Q: What does CHGNet 0.3.0 (machine-learned potential) give for zinc-blende SiSn (at 2 GPa)?
A: The enthalpy relative to the I-4m2 phase is -157.5 meV/atom.